Calculated properties

With rev-vdW-DF2, we obtain for SiHOC(CH<sub>3</sub>)(CHC(CH<sub>3</sub>)(O))* → SiOC(CH<sub>3</sub>)(CHC(CH<sub>3</sub>)(O))* + H* on Ru(10-15) (remark: not checked against measurements; a bond is so stretched that an adsorbate may be little more than its pieces) a reaction energy (each species adsorbed separately) of -0.70 eV.